DFT results

Compound & Symmetry & Case & Theory & Remark & Result \\
\hline
Si(100)-(2×1), with one H on each dimer atom & - & reaction RuCp2 → Ru(C5H5)* + C5H5* (with further changes of bonds, opening one of the surface's Si-Si bonds; RuCp2 = bis(cyclopentadienyl)ruthenium), 1.18 nm² cell, gas at 10 Pa & transition-state theory on optB88-vdW//r2SCAN+rVV10 & r2SCAN+rVV10 missed its lab check on sticking probabilities; a higher saddle may lie on the way; other bonds change too; the saddle covers only part of the step; with estimated vibrations & log10 of the rate constant of the reaction from the adsorbed state in s⁻¹ (250 °C) -10.1 \\
rhodium monosilicide (RhSi) & Pnma & rhodium–silicon divacancy & PBEsol & the same calculation in r2SCAN missed its lab check on diffusion in compounds & effective formation energy (stoichiometric crystal at 300 °C) 3.62 eV \\
indium gallium zinc oxide (InGaZnO₄) & P2/m & nitrogen–vacancy complex (N_O–V_In), cation-ordered cell, minimum-energy defect configuration for every charge state & r²SCAN & depends on the cell's size; not checked against measurements & lowest principal value of the elastic dipole (positive if it expands the crystal) (charge +2, Fermi level at the valence band top) -1.1 eV; middle principal value of the elastic dipole (positive if it expands the crystal) (charge +2, Fermi level at the valence band top) 10.7 eV; highest principal value of the elastic dipole (positive if it expands the crystal) (charge +2, Fermi level at the valence band top) 25.1 eV \\
H₂* formation via H* + IrH* → H₂* + Ir* on silicon-terminated IrSi(011) (axis convention b < a < c) & - & - & harmonic transition-state theory on optB88-vdW//rev-vdW-DF2 & the same calculation in rev-vdW-DF2 missed its lab check on barriers; a stray imaginary mode, so a lower structure may lie near; a lower minimum lies just before the saddle; no saddle was found on the path & log10 of the forward rate constant in s⁻¹ (200 °C, per site at unit coverages) 8.1; log10 of the forward rate constant in s⁻¹ (300 °C, per site at unit coverages) 9.6; log10 of the forward rate constant in s⁻¹ (400 °C, per site at unit coverages) 10.6 \\